Calculated properties

[r²SCAN] In2Pt3 (P63/mmc, no. 194), substitutional Hf impurity at the In site (site 2 of 3), 1 out of 16: density of electronic states g(E) within roughly 0.4 eV on either side of the Fermi level = 0.233 states/eV per atom
[r²SCAN] MgCd2Sn2Se5 (Cm): density of electronic states g(E) within roughly 0.4 eV on either side of the Fermi level = 0.045 states/eV per atom
[r²SCAN] InRh7 (Fm-3m, no. 225), substitutional Ag impurity at the In site, 1 out of 4: density of electronic states g(E) within roughly 0.4 eV on either side of the Fermi level = 1.098 states/eV per atom
[LAK] RhSrGe3 (I4mm, no. 107), neutral Ge antisite on the Rh site, 25-atom supercell: density of electronic states g(E) within roughly 0.4 eV on either side of the Fermi level = 0.323 states/eV per atom
[r²SCAN] Pd3V2 (I4/mmm, no. 139), substitutional Pt impurity at the Pd site (next to 4 Pd and 8 V), 1 out of 15: density of electronic states g(E) within roughly 0.4 eV on either side of the Fermi level = 0.914 states/eV per atom
[r²SCAN] AlGaCuHf (Pmmm, no. 47): density of electronic states g(E) within roughly 0.4 eV on either side of the Fermi level = 0.332 states/eV per atom
[GGA-PBEsol] Mn2FePtNi4 (P-1): density of electronic states g(E) within roughly 0.4 eV on either side of the Fermi level = 1.263 states/eV per atom, spin polarisation of the electronic states near the Fermi level = 12.63 %, maximum atom-resolved spin moment = 2.796 μB, mixing enthalpy with respect to C2/m Fe3PtNi4 and C2/m Mn3PtNi4 = 3.321 meV atom⁻¹
[r2SCAN+D3(BJ)] Zr2Hf2SeS3Te4 (Cm, no. 8): density of electronic states g(E) within roughly 0.4 eV on either side of the Fermi level = 0.277 states/eV per atom, mixing enthalpy with respect to P-3m1 HfZrSe2Te2 and P-3m1 HfZrS2Te2 = -0.053 meV atom⁻¹
[r²SCAN] Au2Pt3 (C2/m, no. 12): density of electronic states g(E) within roughly 0.4 eV on either side of the Fermi level = 0.890 states/eV per atom
[r2SCAN+SOC] HfSb2 (hafnium diantimonide) (I4/mcm, no. 140), substitutional Zr impurity at the Hf site, 1 out of 8: density of electronic states g(E) within roughly 0.4 eV on either side of the Fermi level = 0.285 states/eV per atom
[r²SCAN] Ru5Pt (P-62m), Cu substituting for Ru (next to 3 Pt and 9 Ru), 1 in 30: density of electronic states g(E) within roughly 0.4 eV on either side of the Fermi level = 0.926 states/eV per atom
[SCAN+rVV10] YPtAuIn (F-43m), neutral Pt-on-Y antisite, 32-atom cell: density of electronic states g(E) within roughly 0.4 eV on either side of the Fermi level = 0.416 states/eV per atom
[OFR2] SnAl2Zn3Zr2 (F222, no. 22): density of electronic states g(E) within roughly 0.4 eV on either side of the Fermi level = 0.260 states/eV per atom
[r2SCAN+rVV10] IrNi3 (P4/mmm), Pt substituting for Ir, 1 in 8: density of electronic states g(E) within roughly 0.4 eV on either side of the Fermi level = 1.195 states/eV per atom, spin polarisation of the electronic states near the Fermi level = -43.88 %, net spin magnetic moment per cell = 22.27 μB, maximum atom-resolved spin moment = 0.852 μB
[r2SCAN+rVV10] Ru3V2 (I4/mmm, no. 139): density of electronic states g(E) within roughly 0.4 eV on either side of the Fermi level = 0.801 states/eV per atom
[GFN1-xTB (tight binding)] W2Nb2S5Se3 (Pm, no. 6), substitutional P impurity at the S site (site 2 of 5), 1 out of 10: density of electronic states g(E) within roughly 0.4 eV on either side of the Fermi level = 0.768 states/eV per atom